Simulation summary

r²SCAN gives the (100) surface of HPbOBr (space group Pnma) (10.9 Å film) a separation of the film's two opposite outermost atomic planes of 9.954 Å and a min. internuclear distance of 0.968 Å.